First-principles data

compound & symmetry & method & volume per atom [A^3/atom] \\
\hline
BrHILu & P6$_{3}$mc & HSE06+D3 & 24 \\
CdPb$_{2}$S$_{3}$ & Immm & PBEsol & 24 \\